DFT results

We ran vdW-DF2 on Ta₃Ti₂CN₄ [#187] (keeping the Ta₃V₂CN₄ lattice) and found that its theoretical band gap Eg is 0.0 eV.

When LiNbTe₂ [#194] is calculated with LDA, the theoretical band gap Eg is 0.5 eV.

We ran HSE03 on KSbTe₂ [#160] and found that its theoretical band gap Eg is 0.9 eV.

When SrPd₃Au₂ [#65] is calculated with HSE06, the theoretical band gap Eg is 0.0 eV.

When YO₂ [#71] is calculated with SOGGA11-X, the theoretical band gap Eg is 7.3 eV.

When Ag₃AsS₄ [#31] is calculated with DD-RSH-CAM, the theoretical band gap Eg is 2.0 eV.

When FeIr₂Al₃ [#123] is calculated with HSE06, the theoretical band gap Eg is 0.0 eV.

When Ba2PtO4 [Cmmm] is calculated with GW (G₀W₀@HSE06), the theoretical band gap Eg is 2.6 eV.